First-principles data

According to r2SCAN+rVV10, Rb3Mg2SnCl9 (P-3m1) has a volume of 27.3 Å³/atom. According to r2SCAN+rVV10, Cs2PtCl4 (P4/mmm) has a shear modulus of 7.7 GPa, a Young's modulus of 19.3 GPa, a Poisson ratio of 0.26, a density of 4.02 g/cm³, a hydrostatic bulk modulus of 12.6 GPa and a universal anisotropy index of 0.64.